Simulation summary

compound  symmetry  system  method  energy relative to the unstrained cell [meV/atom]  mean in-plane stress, positive in tension [GPa]
Al2LuLaO6  I-42m  under biaxial strain of -1% in the (001) plane  SevenNet-l3i5 (machine-learned potential)  1.894  -2.897